With GGA-PBE, we obtain for a Li_{Cd} center in defect chalcopyrite CdAl2Te4 (I-4) (site fraction 1/5) a substitutional energy of 0.01 eV.

Calculations on Sb substituting for Te (6-fold site) in GeBi2Te4 (R-3m) (1 in 16) with r²SCAN+rVV10 (remark: doubtful: it includes the strain energy of another functional's geometry) yield a substitutional energy of 1.07 eV.

With WC, we obtain for a N_{O} center (site 1 of 2) in rhombohedral sodium tantalum niobium oxide Na2TaNbO6 (R3) (site fraction 1/18) (remark: doubtful: it includes the strain energy of another functional's geometry) a substitutional energy of 4.76 eV.

With PBE+D3(BJ), we obtain for a Br_{Te} center in tetragonal hafnium silicon telluride (P4/nmm) (site fraction 1/8) a substitutional energy of -0.45 eV.